DFT results

- UKO$_3$I (space group P2$_1$/m): r2SCAN shifted to the HSE06 gap + SOC n (λ = 589 nm, E at 18° to a) 1.95, refractive index n for 589 nm light polarised at 28° to the c axis 2.60, refractive index along the b axis at 589 nm 2.67
- CrMoO4 (space group C2/c): r2SCAN+U shifted to the HSE06 gap refractive index along the b axis at 589 nm 2.68, refractive index n for 589 nm light polarised at 7° to the c axis 2.72, refractive index at 589 nm nearly normal to the bc plane 3.11
- claudetite II (As2O3) (space group P21/c): r2SCAN+rVV10 shifted to the HSE06 gap refractive index n for 589 nm light polarised at 23° to the c axis 1.89, refractive index along the b axis at 589 nm 1.98, n (λ = 589 nm, E at 12° to a) 2.02 [measured: refractive index 1.92 (claudetite, at 589 nm, anisotropic crystal)]
- V$_2$CrRbO$_7$ (space group P2/c): r2SCAN+U shifted to the HSE06 gap refractive index n for 589 nm light polarised at 48° to the c axis 2.11, n (λ = 589 nm, E at 36° to a) 2.20, refractive index along the b axis at 589 nm 2.32
- C$_4$H$_{13}$Na$_5$O$_{16}$P$_2$ (space group C2/c): r2SCAN+rVV10 shifted to the HSE06 gap refractive index along a* (λ = 589 nm) 1.47, real part of the refractive index for E ∥ c at 589 nm 1.55, refractive index along the b axis at 589 nm 1.55
- Ti$_2$BaTeO$_8$ (space group C2/m): r2SCAN shifted to the HSE06 gap refractive index along the b axis at 589 nm 1.80, refractive index at 589 nm nearly normal to the bc plane 1.81, refractive index n for 589 nm light polarised at 9° to the c axis 1.96
- C$_8$H$_{12}$BClN$_4$Se$_2$Zn (space group P$\bar{1}$): r2SCAN+rVV10 shifted to the HSE06 gap refractive index at 589 nm for light polarized at 22° to b 1.78, refractive index n for 589 nm light polarised at 29° to the c axis 1.88, n (λ = 589 nm, E at 49° to a) 2.07
- Tb$_2$SmLi$_3$S$_6$ (space group C2/m): r2SCAN shifted to the HSE06 gap refractive index at 589 nm normal to the ab plane 2.38, refractive index along the b axis at 589 nm 2.50, real part of the refractive index for E ∥ a at 589 nm 2.50
- CuLaCaSe$_2$S (space group Cmcm): r2SCAN shifted to the HSE06 gap real part of the refractive index for E ∥ a at 589 nm 2.85, refractive index along the b axis at 589 nm 2.84, real part of the refractive index for E ∥ c at 589 nm 2.86
- CaB$_2$TeO$_6$ (space group R$\bar{3}$): r2SCAN shifted to the HSE06 gap ordinary-ray index of refraction at a wavelength of 589 nm 2.14, real part of the refractive index for E ∥ c at 589 nm 1.98
- Tc$_2$HgPbO$_8$ (space group R$\bar{3}$m): r2SCAN shifted to the HSE06 gap ordinary-ray index of refraction at a wavelength of 589 nm 2.23, real part of the refractive index for E ∥ c at 589 nm 2.82
- Na2AsBr5 (space group C2): r2SCAN+rVV10 shifted to the HSE06 gap refractive index along the b axis at 589 nm 2.19, n (λ = 589 nm, E at 33° to a) 2.23, refractive index n for 589 nm light polarised at 10° to the c axis 2.29
- SnMnCu$_2$Te$_2$Se$_2$ (space group C2): r2SCAN+rVV10 shifted to the HSE06 gap refractive index along the b axis at 589 nm 3.05, refractive index n for 589 nm light polarised at 25° to the c axis 3.13, n (λ = 589 nm, E at 51° to a) 3.50
- NaFe2I2Br6 (space group P-1): r2SCAN+U+rVV10 shifted to the HSE06 gap refractive index at 589 nm for light polarized at 48° to b 2.05, refractive index n for 589 nm light polarised at 16° to the c axis 2.42, n (λ = 589 nm, E at 22° to a) 2.75
- TiZnRb$_2$S$_4$ (space group Fddd): r2SCAN+rVV10 shifted to the HSE06 gap real part of the refractive index for E ∥ a at 589 nm 2.25, refractive index along the b axis at 589 nm 2.13, real part of the refractive index for E ∥ c at 589 nm 2.09
- hydrogen hexatitanate (Ti$_6$O$_{11}$(OH)$_2$) (space group C2/m): r2SCAN shifted to the HSE06 gap refractive index along the b axis at 589 nm 2.11, n (λ = 589 nm, E at 19° to a) 2.12, refractive index n for 589 nm light polarised at 11° to the c axis 2.21
- Rb3PuF7 (space group Cm): r2SCAN shifted to the HSE06 gap refractive index at 589 nm nearly normal to the bc plane 1.44, refractive index n for 589 nm light polarised at 4° to the c axis 1.45, refractive index along the b axis at 589 nm 1.45
- dichromium pentoxide (Cr$_2$O$_5$) (space group Cmcm): r2SCAN+U+rVV10 shifted to the HSE06 gap real part of the refractive index for E ∥ a at 589 nm 2.24, refractive index along the b axis at 589 nm 2.25, real part of the refractive index for E ∥ c at 589 nm 2.32
- CuBiS$_2$ (space group Pnma): r2SCAN+rVV10 shifted to the HSE06 gap real part of the refractive index for E ∥ a at 589 nm 4.74, refractive index along the b axis at 589 nm 4.08, real part of the refractive index for E ∥ c at 589 nm 4.81
- Tl4PbSe3 (space group P4/ncc): r2SCAN+rVV10 shifted to the HSE06 gap ordinary-ray index of refraction at a wavelength of 589 nm 4.77, real part of the refractive index for E ∥ c at 589 nm 4.94
- Cr$_2$ZnHgO$_8$ (space group P$\bar{3}$m1): r2SCAN shifted to the HSE06 gap ordinary-ray index of refraction at a wavelength of 589 nm 2.39, real part of the refractive index for E ∥ c at 589 nm 2.30
- IrS$_2$H (space group P2$_1$/m): r2SCAN+rVV10 shifted to the HSE06 gap refractive index along a* (λ = 589 nm) 2.79, refractive index along the b axis at 589 nm 3.10, real part of the refractive index for E ∥ c at 589 nm 3.11
- SrCaP2 (space group P-62m): r2SCAN+rVV10 shifted to the HSE06 gap ordinary-ray index of refraction at a wavelength of 589 nm 2.83, real part of the refractive index for E ∥ c at 589 nm 3.68
- UFeBa$_3$Se$_6$ (space group R$\bar{3}$c): r2SCAN+rVV10 shifted to the HSE06 gap ordinary-ray index of refraction at a wavelength of 589 nm 2.60, real part of the refractive index for E ∥ c at 589 nm 3.64